Q: What does r2SCAN meta-GGA give for TcFe5Ga4 [Pmmm, #47]?
A: The largest atomic magnetic moment is 2.86 Bohr magnetons, the μ_0M_s is 0.00 T, the abs((N_↑ − N_↓)/(N_↑ + N_↓)) at EF is 0.00 % and the energy gain of the FM state over the most stable alternative spin configuration is -105 meV per magnetic atom.

Q: What does the RPA on formation and cohesion (on r2SCAN's orbitals) give for Zr3SnO8 [P-43m, #215]?
A: The RPA cohesive energy is 6.62 eV/atom.

Q: What does HSE06 hybrid DFT give for Cd2OS [I-42d, #122]?
A: The formation enthalpy is -0.86 eV/atom.

Q: What does r2SCAN+rVV10 give for Sc5SnTe5 [C2/m, #12]?
A: The modulus of elasticity in shear is 37 GPa and the Young modulus is 92 GPa.

Q: What does r2SCAN meta-GGA give for the (100) chalcopyrite MgSnSb2 surface?
A: The γ_surf is 0.52 J/m2.

Task: estimate the r2SCAN+rVV10 result for Cd2SiO4 [Pnma, #62].
Answer: formation enthalpy -2.04 eV/atom

Q: What does r2SCAN+rVV10 give for LaHg2Bi [P4/mmm]?
A: The modulus of elasticity in shear is 24 GPa and the Young modulus is 62 GPa.

Task: estimate the r2SCAN+U result for Bi2MgMnO6 [R3, #146].
Answer: atomic volume 12.0 Å³ per atom

Task: estimate the r2SCAN meta-GGA result for HfMn [Fd-3m, #227].
Answer: atomic volume 17.6 Å³ per atom

Task: estimate the r2SCAN meta-GGA result for BaO3 [Aea2, #41].
Answer: static permittivity εs in the screened Coulomb potential of a point charge 9.8

Task: estimate the r2SCAN+U result for SrY7Cr8Te8O48 [P-1, #2].
Answer: K0 154 GPa

Q: What does HSE06 hybrid DFT give for ordered Cd0.5Zn0.5S [P-4m2, #115]?
A: The computed smallest direct band-gap energy Eg,dir is 2.54 eV.

Q: What does the study of a defect (r2SCAN, along one configuration coordinate) give for Sn on V's site in Ca7V3N9 [P21/m]?
A: The full width at half height of the defect luminescence band at room temperature is 0.40 eV and the total Huang-Rhys (HR) factor of the defect centre is 5.3.

Task: estimate the HSEsol result for KAg7Mg16Al8Te32 [I-42m, #121].
Answer: formation enthalpy -0.75 eV/atom

Task: estimate the r2SCAN meta-GGA result for FeCo6Ge [P-6m2, #187].
Answer: magnetic moment per atom 1.59 μB per atom

Q: What does r2SCAN meta-GGA give for the (113) Pt5ZnP surface [P4/mmm, #123]?
A: The γ_surf is 1.60 J/m2.

Q: What does r2SCAN meta-GGA give for Ba3Ru2O7 [I4/mmm]?
A: The particle elongation (Gibbs–Wulff construction) is 1, the flatness of the equilibrium crystal shape is 1.99, the Wulff area fraction of the main facet family is 51 %, the Wulff-averaged surface energy is 0.706 J/m2, the formation energy at a particle size of 5 nm is -2.099 eV/atom and the Wadell sphericity of the Wulff polyhedron is 0.81.

Task: estimate the an estimate of Ce³⁺'s light (r2SCAN+U ΔSCF and a learned potential's force constants, scaled to measurement) result for Gd2O2(CO3) [Cmcm, #63].
Answer: predicted energy of the 5d–4f luminescence of Ce³⁺ 2.82 eV

Task: estimate the r2SCAN meta-GGA result for La2Mn3ZnGe4 [P42/mcm, #132].
Answer: largest atomic magnetic moment 3.73 Bohr magnetons, μ_0M_s 0.00 T, abs((N_↑ − N_↓)/(N_↑ + N_↓)) at EF 0.00 % and energy gain of the FM state over the most stable alternative spin configuration -58 meV per magnetic atom

Q: What does r2SCAN+rVV10 give for the (112) Zr5N2 surface [C2/c, #15]?
A: The work function Φ is 3.85 eV.

Q: What does r2SCAN meta-GGA give for ZrAl2 [Cmmm]?
A: The K0 is 109 GPa.

Task: estimate the r2SCAN meta-GGA result for the (010) Sc6Ni5Ru surface [Cmmm, #65] (no spin).
Answer: γ_surf 1.46 J/m2

Q: What does a search for surface states (r2SCAN) give for YGaN2 [Pmc21]?
A: The computed intrusion of empty surface bands into the bulk gap is 0.00 eV, the computed band gap narrowing due to occupied surface states is 0.04 eV and the computed energy range of the band gap covered by surface states is 0.04 eV.

Task: estimate the r2SCAN+rVV10 result for Ba3OTe2 [Pnma].
Answer: ε_STH − ε_VBM 0.47 eV and self-trapped hole (STH) binding energy 0.084 eV